DFT results

GdSbBr6 (C2) | r2SCAN+rVV10 | Bader partial charge averaged over Gd sites 1.99 e | Bader partial charge averaged over Sb sites 1.43 e | Bader partial charge averaged over Br sites -0.57 e
Ba3Ta2S7 (I4/mmm) | r2SCAN+rVV10 | atomic volume 24.4 Å³ per atom
AgIrBa4 (C2/c) | r2SCAN | atomic volume 40.6 Å³ per atom
In3Ir2ZrY2 (Amm2) | r2SCAN | compression modulus 101 GPa
RhMg8Ge2 (C2/m) | r2SCAN | ε1 at 633 nm 3.9 | imaginary part of the dielectric function at 633 nm 30
AuMg7 (Fm-3m) | r2SCAN | interband ε2 at 3 eV 3.4 | interband ε2 at 5 eV 1.4
Sr2GaBiSb (Pmmn) | r2SCAN+rVV10 | interband ε2 at 0.5 eV 4.6 | interband ε2 at 0.75 eV 3.1 | interband ε2 at 1 eV 1.7 | interband ε2 at 1.25 eV 2.5 | interband ε2 at 1.5 eV 9.4 | interband ε2 at 2 eV 11
C11H14BrNO3S (P-1) | HSE06 | calculated smallest direct gap 4.81 eV | calculated band gap with SOC 4.74 eV
UCs2SBr5 (I4mm) | r2SCAN+U | Bader partial charge averaged over Cs sites 0.87 e | Bader partial charge averaged over U sites 2.22 e | Bader partial charge averaged over S sites -0.86 e | Bader partial charge averaged over Br sites -0.62 e
Cu2SO4 (C2/c) | r2SCAN shifted to the HSE06 gap | refractive index nearly perpendicular to (100) at a wavelength of 589 nm 1.79 | refractive index nb at 589 nm 1.85 | n at 589 nm along the indicatrix axis 9° from the crystallographic c axis 1.86
RuAg2Br4F2 (C2/m) | r2SCAN+rVV10 | net spin moment 0.00 μ_B/atom
Sn2AuCuSr (I-4m2) | r2SCAN | interband ε2 at 3 eV 15 | interband ε2 at 5 eV 5.9